First-principles data

According to HSE06@PBE, a neutral lanthanum vacancy (V_{La}) in TaLaO4 (Cmc21, #36) (24-atom supercell) has a calculated widest gap near the Fermi level of 2.937 eV, a calculated gap between filled and empty levels of 2.002 eV, a net spin moment of the cell of 1 μB and a largest spin moment on one atom of 0.281 μB.
At the DFT-r2SCAN level, a neutral zirconium vacancy (V_{Zr}) (next to 2 S and 4 Se) in a sheet of ZrSSe (36-atom simulation cell, with respect to the elemental phases) shows a defect formation energy of 7.14 eV.